HfPd5Al4 intermetallic (space group P4/mmm, no. 123) by HSE03 → calculated band gap E_g 0.00 eV
zirconium sulfide Zr2S3 (space group C2/m, no. 12) by AM05 → average DOS within approximately ±0.2 eV of the Fermi level 0.480 states/eV per atom
Ca3Ga3Si2SbO14 (space group P321, no. 150), biaxially strained by -1.5% in the (0001) plane by r²SCAN → calculated band gap E_g 4.42 eV
HgCd3S3Te (space group R3m, no. 160) by Stillinger-Weber (force field) → B_0 56 GPa
PbGe2Br6 (space group C2/m) by r²SCAN → average volume per atom 47.0 Å3/atom
calcium cadmium telluride Ca2CdTe3 (space group Immm, no. 71) by PBEsol → hole effective mass (harmonic mean over directions) 0.313 mₑ, polycrystalline shear modulus in the Voigt-Reuss-Hill approximation 22.11 GPa, Young's modulus (Voigt–Reuss–Hill average) 56.89 GPa, ν_VRH 0.286, polycrystalline longitudinal sound velocity 3.734 km/s
Sn2ZrS4Te2 (space group P-3m1, no. 164) by LDA → average DOS within approximately ±0.2 eV of the Fermi level 0.360 states/eV per atom
hafnium telluride Hf2Te (space group C2/m, no. 12), under biaxial strain of +3% in the (001) plane, other dimensions fixed by r²SCAN → average DOS within approximately ±0.4 eV of the Fermi level 0.672 states/eV per atom, E_strained − E_unstrained 25.49 meV/atom, average in-plane normal stress (+ tensile, − compressive) 5.274 GPa
HfSn4S8Se2 (space group C2/m, no. 12), biaxially strained by +1.5% in the (001) plane by r²SCAN+D3(BJ) → E_strained − E_unstrained 2.487 meV/atom, average in-plane normal stress (+ tensile, − compressive) 1.130 GPa
Ta5Mn4Ni intermetallic (space group P4/mmm, no. 123) by MACE-MPA-0 (machine-learned potential) → lowest ω_opt(Γ) (< 0 if imaginary) 49.18 1/cm
Sr2TeSeS2 (space group Pm, no. 6) by r²SCAN+D3(BJ) → E_f -1.50 eV/atom
NbW3Se7Te (space group P3m1, no. 156), uniaxial [1-100] strain of +1.5% by r²SCAN+D3(BJ) → average volume per atom 21.6 Å3/atom